DFT-PBEsol predicts that CaCoNiAs2 (space group I-4m2) ((110) plane strained biaxially by -1%) has a calculated energy band gap of 0.00 eV. HSE06@PBE gives Al7N2P3As2 (space group Cm) (pressurized to 3 GPa) a calculated energy band gap of 1.57 eV. Experimentally, BeS (F-43m) has a band gap of 5.5 eV. GW (G0W0@LDA) predicts that zinc-blende BeS (space group F-43m) has a calculated energy band gap of 4.68 eV. Experiment gives unstrained SiO2 (phase not stated) a band gap of 9.0 eV (300 K). HSE06@PBE predicts that α-cristobalite silicon(IV) oxide (+2% axial strain along [110] at fixed cross-section) has a calculated energy band gap of 7.35 eV.